{"compound": "H/Si(111) at 1 ML on top Si sites with 5.2 H atoms per nm² swapped for F", "system": "one impact of a neutral 50 eV Ar atom, incident along the normal, aimed at a point 0.1 Å from the highest Si atom, on a line that passes 0.10 Å from H 1.5 Å above the top and 0.10 Å from Si at the top, slab at 0 K", "method": "RPBE on r2SCAN geometries", "remark": "not checked against measurements; one trajectory, not a mean", "lasting energy change (of the relaxed slab and whatever left it, at rest, over the untouched slab and the free projectile) [eV]": 8.99}